Computed values

Formula & Symmetry & System & Functional & Result \\
\hline
tetragonal Hf$_4$Fe (100) & I4/m & 3.8 Å slab & MGGAC & WF 4.0 eV \\
monoclinic Pd$_3$Au$_7$ & C2/m & neutral palladium monovacancy (next to 12 Au), 30-site supercell & DFT-PBEsol & D(E) averaged from about 0.4 eV below to about 0.4 eV above E$_F$ 0.401 states/eV per atom \\
YAuCuSi2 & - & (100) film, about 10 Å thick, with Cd for the outermost Au & HISS & WF 4.4 eV \\
orthorhombic Pd$_4$AgHg$_2$ & Immm & - & SevenNet-l3i5 (machine-learned potential) & volume 17 Å³ per atom \\
monoclinic NbMo$_5$ & C2/m & niobium-site hafnium, sublattice concentration 1/6 & HSE03 & D(E) averaged from about 0.4 eV below to about 0.4 eV above E$_F$ 0.482 states/eV per atom \\
Co3Ga3Ge & R-3m & neutral Ge vacancy, 28-atom cell & PBEsol+DMFT & highest long-lived on-site d-electron moment in the paramagnetic (PM) phase 0.262 Bohr magnetons; highest instantaneous on-site magnetic moment of the d electrons 1.375 Bohr magnetons \\
monoclinic Sr$_2$Mg$_2$ZnCu$_3$Si$_4$ & Cm & - & DFT-HSE06 & D(E) averaged from about 0.4 eV below to about 0.4 eV above E$_F$ 0.329 states/eV per atom; SrMgZn$_2$Si$_2$–SrMgCu$_2$Si$_2$ mixing energy (P$\bar{3}$m1 endmembers as reference) 5.690 meV per atom \\
hexagonal TiMo$_3$Te$_8$ & P$\bar{6}$m2 & neutral molybdenum monovacancy (site 2 of 2), 36-site supercell & mBEEF & D(E) averaged from about 0.4 eV below to about 0.4 eV above E$_F$ 0.494 states/eV per atom \\